Calculated properties

HfTi₃N₄ (No. 221), neutral Ti vacancy defect (Vac_Ti), 32-atom cell by PBEsol -> DOS within ~0.4 eV of E_F 0.401 states/eV per atom
PdSeS (No. 198) by WC -> DOS within ~0.4 eV of E_F 0.551 states/eV per atom
WTiC₂ (No. 187) by r²SCAN -> DOS within ~0.4 eV of E_F 0.364 states/eV per atom
TaW₂C₃ (No. 187), neutral Ta-on-W antisite defect (Ta_W), 24-atom cell by revTPSS -> DOS within ~0.4 eV of E_F 0.432 states/eV per atom
MoRu2Ir2Al4 (P3m1) by MS2 -> DOS within ~0.4 eV of E_F 0.716 states/eV per atom
Ni₁₂Al₂BiSb (No. 42) by SCAN -> DOS within ~0.4 eV of E_F 0.772 states/eV per atom
In3PSb2 (P3m1), Ge substituting for Sb (site 2 of 2), 12.5% Ge by r²SCAN -> DOS within ~0.4 eV of E_F 0.139 states/eV per atom
Ti2GeSi3 (P2), Ga substituting for Ge (site 1 of 2), 1 in 6 by PBEsol -> DOS within ~0.4 eV of E_F 0.385 states/eV per atom
ZrMo₂ Laves phase, W at the Mo position (W_Mo), 1 in 16 by r²SCAN -> DOS within ~0.4 eV of E_F 0.540 states/eV per atom
HfTiSi₄ (No. 22) by r²SCAN -> DOS within ~0.4 eV of E_F 0.319 states/eV per atom
TaV2C3 (Immm) by PBEsol -> DOS within ~0.4 eV of E_F 0.540 states/eV per atom
TiN by PW91 -> DOS within ~0.4 eV of E_F 0.415 states/eV per atom
TaNb₄N₅ (No. 38) by WC -> DOS within ~0.4 eV of E_F 0.117 states/eV per atom
WVS₂Te₂ (No. 156), Bi at the Te position (Bi_Te) (next to 3 V), 1 in 8 by rSCAN -> DOS within ~0.4 eV of E_F 0.245 states/eV per atom, spin polarization around the Fermi energy -21.81 %, total magnetization of the cell 4.45 Bohr magnetons, largest on-site spin moment 1.288 Bohr magnetons
MgSi (No. 2) by BLYP -> DOS within ~0.4 eV of E_F 0.286 states/eV per atom
HfZr4N5 (C2/m) by rev-vdW-DF2 -> DOS within ~0.4 eV of E_F 0.334 states/eV per atom
AuCu3-type YIn₃ (No. 221) by PBE (remark: doubtful) -> DOS within ~0.4 eV of E_F 0.404 states/eV per atom
WIr₃O₈ (No. 65) by PBE -> DOS within ~0.4 eV of E_F 0.439 states/eV per atom
LiFeP (No. 129), As at the P position (As_P), 1 in 8 by PBEsol -> DOS within ~0.4 eV of E_F 0.531 states/eV per atom
η2-AlCu (No. 12), Si at the Al position (Si_Al) (next to 5 Al and 6 Cu), 1 in 15 by r²SCAN -> DOS within ~0.4 eV of E_F 0.205 states/eV per atom
MnP-type PdSi (No. 62), neutral Pd self-interstitial (Pdᵢ), 32-atom cell by r²SCAN -> DOS within ~0.4 eV of E_F 0.253 states/eV per atom
AgPt₃Au₂ (No. 5), Li at the Pt position (Li_Pt) (site 2 of 3), 16.7% Li by r²SCAN -> DOS within ~0.4 eV of E_F 0.563 states/eV per atom
Ti₈CN₃ (No. 21) by PBEsol -> DOS within ~0.4 eV of E_F 0.503 states/eV per atom
AuBiTe₄ (No. 10) by PBEsol -> DOS within ~0.4 eV of E_F 0.399 states/eV per atom
MnCo₂Ni (No. 25) by PBE -> DOS within ~0.4 eV of E_F 1.438 states/eV per atom, spin polarization around the Fermi energy 1.81 %, largest on-site spin moment 2.231 Bohr magnetons
MoReS₂Te₂ (No. 44), N at the S position (N_S) (next to 1 Mo and 2 Re), 25% N by r²SCAN (remark: doubtful: the average over energy may be far from the value at the Fermi level itself, and can even change the other way) -> DOS within ~0.4 eV of E_F 0.448 states/eV per atom
L12 PtAu₃ (No. 221) by PBE (remark: doubtful) -> DOS within ~0.4 eV of E_F 0.431 states/eV per atom
LaNi2P2 (I4/mmm), neutral La vacancy, 25-atom cell by rSCAN -> DOS within ~0.4 eV of E_F 0.539 states/eV per atom
NbWTe2S2, sheet by r²SCAN (remark: doubtful) -> DOS within ~0.4 eV of E_F 0.478 states/eV per atom
MoTaO₄ (No. 113) by PBE -> DOS within ~0.4 eV of E_F 0.405 states/eV per atom
bct Sn (I4/mmm), Pb substituting for Sn, 6.25% Pb by vdW-DF-cx (remark: doubtful) -> DOS within ~0.4 eV of E_F 0.501 states/eV per atom
ε-W₂C by SCAN -> DOS within ~0.4 eV of E_F 0.532 states/eV per atom